Compound	Symmetry	Theory	Result
NaLu$_2$HF$_6$	#5	DFT-HSE06	theoretical smallest valence-to-conduction band separation at the same k-point 6.79 eV; calculated density 6.37 g/cm³; formation energy ΔE$_{cp}$ relative to the most competing phases 36 meV/atom
barium lanthanum platinum oxide BaLa$_2$PtO$_5$	#127	DFT-PBE	formation enthalpy -2.6 eV per atom
copper beryllium chromium oxide CuBe$_2$CrO$_4$	#166	r2SCAN+U	formation enthalpy -2.4 eV per atom
barium aluminum ruthenium oxide Ba$_2$AlRuO$_6$	#225	DFT-r2SCAN	largest local moment 1.49 Bohr magnetons; magnetization 0.00 T; ferromagnetic stabilization energy relative to the lowest competing magnetic order -57 meV per magnetic atom